| Crystal | Space group | Method | Unscreened plasma energy of free electrons [eV] | Least unscreened plasma energy over polarisations [eV] | Lowest plasmon [eV] | Plasmonic quality −ε1/ε2 at 633 nm | Sunlight absorbed by an opaque piece [%] | Daylight through a 10 nm film [%] |
|---|---|---|---|---|---|---|---|---|
| SrRhGa₆ | No. 123 | r2SCAN | 5.37 | 4.01 | 13.90 | 0.45 | 35 | 27 |
| LaAu₂GaAl | No. 129 | r2SCAN | 5.05 | 4.59 | 11.91 | 0.13 | 39 | 28 |